[rev-vdW-DF2] reaction Ru(tmm)(CO)3* → Ru(CH2C(CH)CH2)(CO)3* + H* on Ru(0001) precovered with 3.1 tmm per nm², 1.59 nm² cell, tmm: trimethylenemethane (remark: this method missed its lab check on clean surfaces' barriers): activation barrier from the adsorbed reactant = 1.05 eV, energy of the transition state relative to the gas-phase reactant = 0.58 eV
[RPBE//rev-vdW-DF2] the reaction CCHCHC* → CCHCC* + H* on Mo(110): activation barrier from the adsorbed reactant = 1.05 eV